First-principles data

[HISS] As2In5P2Sb [Cm], (010)-oriented surface, 6.5 Å film: calculated band gap = 1.23 eV
[DFT (r2SCAN)] Sr3CaGe2S8 [C2]: hole mass (harmonic mean over directions) = 0.905 m_e, energy of mixing from Ca2GeS4 and Sr2GeS4 in the Fddd structure = 2.630 meV/atom
[DFT-PBEsol] RhTa [P2_1/m]: density of states within about 0.4 eV of the Fermi level = 0.740 states/eV per atom
[hybrid DFT (HSE06)] AsIn3P2 [C2]: lattice constant a = 13.35 Å, lattice constant b = 5.965 Å, lattice constant c = 8.446 Å, density = 5.011 g/cm³, mean distance to the nearest neighbour = 2.570 Å, β of the conventional cell = 108.5 °
[DFT-PBEsol] stannite Cu2ZnSiTe4 [I-42m], Ag substituting for Zn, 1 in 4: substitution energy = 0.62 eV
[HSE06+D3] BrHIY [P6_3mc], ultrathin sheet, 2 layers: calculated smallest direct gap = 4.282 eV
[vdW-DF2] Pd3Se4 [P-1], iodine at the selenium position (ISe) (5-fold site), 1 in 20 (remark: doubtful: it includes the strain energy of another functional's geometry): substitution energy = 0.28 eV
[DFT (r2SCAN)] pyrochlore Ca2Nb2O7, chromium at the niobium position (CrNb), 1 in 8 (remark: doubtful): substitution energy = 4.55 eV
[hybrid DFT (HSE06)] AgCaZn4 [F-43m], neutral calcium on the silver site (CaAg), 24-atom cell, from the pure elements (remark: doubtful: it includes the strain energy of another functional's geometry): defect formation energy = 0.01 eV
[r²SCAN+SOC] BiCuZn [F-43m], (110)-oriented surface, 4.4 Å film (remark: doubtful): density of states within about 0.2 eV of the Fermi level = 0.180 states/eV per atom
[MACE-MPA-0 (machine-learned potential)] SrIn5 [Cmmm]: shear modulus (Hill average) = 10.70 GPa, Young's modulus (Hill average) = 28.56 GPa, Poisson's ratio (Hill average) = 0.334, longitudinal speed of sound in a polycrystal = 2.583 km/s, transverse speed of sound in a polycrystal = 1.288 km/s, elastic Debye temperature = 141.0 K
[hybrid DFT (HSE06)] AlIn3P3Sb [Cm], neutral interstitial hydrogen (H_i), 32-atom cell, from the pure elements (remark: doubtful: it includes the strain energy of another functional's geometry): defect formation energy = 1.59 eV